Calculated properties

crystal	case	theory	result
S in place of one Si atom 4.4 Å below the Si-terminated tetragonal WSi2(112) surface	-	rev-vdW-DF2	perpendicular height of sulfur measured from the outermost atoms of the clean surface -4.42 Å; off-center displacement of S 0.05 Å; shortest S–W distance 2.47 Å; shortest S–Si distance 2.66 Å; Bader charge on S -0.83 e; maximum atomic displacement d_max in the host 0.15 Å
S in place of one Al atom 4.7 Å below the Al-terminated θ-CuAl2(001) surface	S relaxes off the site	rev-vdW-DF2	perpendicular height of sulfur measured from the outermost atoms of the clean surface -5.56 Å; off-center displacement of S 1.02 Å; shortest S–Al distance 2.38 Å; shortest S–Cu distance 2.56 Å; Bader charge on S -1.51 e; maximum atomic displacement d_max in the host 0.22 Å
S-substituted Cu(100) (one host atom replaced in the top layer)	S relaxes off the site	rev-vdW-DF2	perpendicular height of sulfur measured from the outermost atoms of the clean surface 1.35 Å; off-center displacement of S 2.34 Å; shortest S–Cu distance 2.21 Å; Bader charge on S -0.57 e; maximum atomic displacement d_max in the host 0.15 Å